Sb4Te3 in R-3m; r²SCAN, intrinsic part, bands filled at 300 K; spin Hall conductivity σSH from the r2SCAN meta-GGA: 701 ħ/e S/cm; σSH (r2SCAN, spin ∥ spin current): 109 ħ/e S/cm
PdAu2Po3Te3 in P31m; r²SCAN, intrinsic part, bands filled at 300 K; spin Hall conductivity σSH from the r2SCAN meta-GGA: 291 ħ/e S/cm; σSH (r2SCAN, spin ∥ spin current): 126 ħ/e S/cm
Pt3Ge2 in Cmcm; r²SCAN, intrinsic part, bands filled at 300 K; spin Hall conductivity σSH from the r2SCAN meta-GGA: 469 ħ/e S/cm; σSH (r2SCAN, spin ∥ spin current): 116 ħ/e S/cm
HfTa2Sb in P42/mmc; r²SCAN, intrinsic part, bands filled at 300 K; spin Hall conductivity σSH from the r2SCAN meta-GGA: -704 ħ/e S/cm; σSH (r2SCAN, spin ∥ spin current): 69 ħ/e S/cm
Pt3Sn2Sb in Cmcm; r²SCAN, intrinsic part, bands filled at 300 K; spin Hall conductivity σSH from the r2SCAN meta-GGA: 254 ħ/e S/cm; σSH (r2SCAN, spin ∥ spin current): 329 ħ/e S/cm
BiSnTe2 in R-3m; r²SCAN, intrinsic part, bands filled at 300 K; spin Hall conductivity σSH from the r2SCAN meta-GGA: 174 ħ/e S/cm; σSH (r2SCAN, spin ∥ spin current): 32 ħ/e S/cm
Hf4NiSi in P4/mcc; r²SCAN, intrinsic part, bands filled at 300 K (remark: without its moments); spin Hall conductivity σSH from the r2SCAN meta-GGA: -406 ħ/e S/cm; σSH (r2SCAN, spin ∥ spin current): 79 ħ/e S/cm
Ir3SbTe2 in P-3m1; r²SCAN, intrinsic part, bands filled at 300 K; spin Hall conductivity σSH from the r2SCAN meta-GGA: 882 ħ/e S/cm; σSH (r2SCAN, spin ∥ spin current): 239 ħ/e S/cm
CaBi2 in I41/amd; r²SCAN, intrinsic part, bands filled at 300 K; spin Hall conductivity σSH from the r2SCAN meta-GGA: 491 ħ/e S/cm; σSH (r2SCAN, spin ∥ spin current): 357 ħ/e S/cm
MgPdCu2AuBi in Cm; r²SCAN, intrinsic part, bands filled at 300 K; spin Hall conductivity σSH from the r2SCAN meta-GGA: 483 ħ/e S/cm; σSH (r2SCAN, spin ∥ spin current): 238 ħ/e S/cm
Hf3NH4 in R-3m; r²SCAN, intrinsic part, bands filled at 300 K; spin Hall conductivity σSH from the r2SCAN meta-GGA: -592 ħ/e S/cm; σSH (r2SCAN, spin ∥ spin current): 168 ħ/e S/cm
A15 Nb3Si; r²SCAN, intrinsic part, bands filled at 300 K; spin Hall conductivity σSH from the r2SCAN meta-GGA: -814 ħ/e S/cm; σSH (r2SCAN, spin ∥ spin current): 0 ħ/e S/cm
La2SbTe3 in P-4m2; r²SCAN, intrinsic part, bands filled at 300 K; spin Hall conductivity σSH from the r2SCAN meta-GGA: -33 ħ/e S/cm; σSH (r2SCAN, spin ∥ spin current): 55 ħ/e S/cm